DFT results

Ag2InGaTe3Se (P1), temperature: 300 by r²SCAN => lattice thermal conductivity in its best direction at 300 K by the Boltzmann equation in r2SCAN 1.21 W/(m K), mean lattice thermal conductivity with one isotope of each element at 300 K by the Boltzmann equation in r2SCAN 1.17 W/(m K), share of the heat-carrying phonons' scattering that is by four-phonon collisions at 300 K by the Boltzmann equation in r2SCAN 24.6 %, free path beyond which half of the heat is carried at 300 K by the Boltzmann equation in r2SCAN 69.6 nm, lattice thermal conductivity along a at 300 K by the Boltzmann equation in r2SCAN 1.16 W/(m K), lattice thermal conductivity along b at 300 K by the Boltzmann equation in r2SCAN 1.21 W/(m K)